{"formula": "Pb2TiSnO6", "sg": "Amm2", "case": "strained +3.6% in shear between [010] and [001]", "xc": "TPSS", "remark": "doubtful: the cells may differ in a second way, such as a distortion that only some of them made, so their differences needn't come from the stated change", "computed Eg [eV]": 2.26}
{"formula": "Pb2FeNbO6", "sg": "P4/mmm", "case": "+1.5% biaxial strain parallel to (100)", "xc": "PET-OMat-S (machine-learned potential)", "cell volume per atom [Å³ per atom]": 13.6}